{"formula": "Ga2AlN3 (gallium aluminum nitride)", "sg": "#186", "case": "Hg substitutional on Ga (Hg_Ga) (site 1 of 2), 1 out of 12", "xc": "PW91", "remark": "doubtful: it includes the strain energy of another functional's geometry", "substitutional energy [eV]": 5.01}
{"formula": "ordered Sn0.05Ge0.05Si0.9", "sg": "#8", "xc": "SCAN", "mh* (harmonic average over directions) [mₑ]": 0.242}
{"formula": "ordered Hf0.2Zr0.8N", "sg": "#71", "case": "(010) surface plane, 6.8 Å thick", "xc": "vdW-DF", "remark": "doubtful", "DOS near EF (about ±0.2 eV) [states/eV per atom]": 0.373}
{"formula": "SnSi2C3", "sg": "#44", "case": "(100) surface plane, 6.5 Å thick", "xc": "DFT-LDA", "valence band maximum below the vacuum level [eV]": 5.26}
{"formula": "W", "case": "(110) film, about 9 Å thick, with In for the outermost W", "xc": "DFT-LDA", "theoretical E_gap [eV]": 0.00}
{"formula": "AgPAsI", "sg": "Pmm2", "case": "(110) surface, 5.5 Å film", "xc": "DFT-LDA", "valence band maximum below the vacuum level [eV]": 5.05}
{"formula": "Li3Mg2", "case": "(110) film, about 9 Å thick, with Cd for the outermost Li", "xc": "DFT (PBE)", "remark": "doubtful", "DOS near EF (about ±0.2 eV) [states/eV per atom]": 0.650}
{"formula": "HfZrMo4", "sg": "F-43m", "case": "W substituting for Mo, 25% W", "xc": "DFT (PBEsol)", "a-axis lattice constant [Å]": 7.526, "avg. dopant–NN distance (6 neighbors) [Å]": 2.668, "change in cell volume per atom [%]": 0.485}
{"formula": "Zr3Si3N8", "sg": "#146", "case": "neutral vacancy on the N sublattice (V_N) (next to 3 Si), cell size N_atoms = 28", "xc": "mBJ", "net spin magnetisation per cell [μ_B]": 1, "maximum local spin moment [μ_B]": 0.086}
{"formula": "AgAu11In2Sn2 intermetallic", "sg": "#139", "xc": "PET-MAD-S 1.6 (machine-learned potential)", "highest zone-center phonon frequency of the computed cell [1/cm]": 139.7}
{"formula": "hexagonal close-packed metallic lead", "xc": "r2SCAN meta-GGA", "DOS near EF (about ±0.2 eV) [states/eV per atom]": 0.534, "mean Fermi velocity ⟨vF⟩ [10⁵ m/s]": 10.75}
{"formula": "Ba2MnMoO6", "sg": "Fm-3m", "case": "N substituting for O, 16.7% N", "xc": "SCAN", "theoretical maximum bandgap in the neighbourhood of the Fermi energy [eV]": 0.551, "theoretical HOMO-LUMO gap [eV]": 0.551}
{"formula": "2H-silicon carbide", "case": "(10-10) surface plane, film thickness: 10.7 Å, termination: H", "xc": "r2SCAN meta-GGA", "surface energy γ relative to the bulk crystal and gas-phase H2 [J m-2]": 0.008}
{"formula": "FeNi2 intermetallic", "sg": "#139", "case": "(001) surface plane, 15.9 Å thick", "xc": "DFT (PBE)", "mean nearest-neighbour distance [Å]": 2.484, "vertical distance between the film's topmost and bottommost nuclei [Å]": 14.01, "shortest nearest-neighbor distance [Å]": 2.456}
{"formula": "antifluorite diberyllium boride", "xc": "PBEsol+D3(BJ)", "remark": "doubtful: it includes the strain energy of another functional's geometry", "formation energy per atom [eV/atom]": 0.07, "experiment": "formation enthalpy -16.7 kcal/mol (298 K)"}
{"formula": "TiNbB2 (titanium niobium boride)", "sg": "#38", "case": "neutral vacancy on the Ti sublattice (V_Ti), 28-site supercell, all Δμ = 0 relative to the elemental phases", "xc": "DFT (PBEsol)", "defect formation enthalpy ΔHf [eV]": 5.28}